## V11Pt (Immm)
r²SCAN results
Bader partial charge averaged over V sites: 0.20 e
Bader partial charge averaged over Pt sites: -2.19 e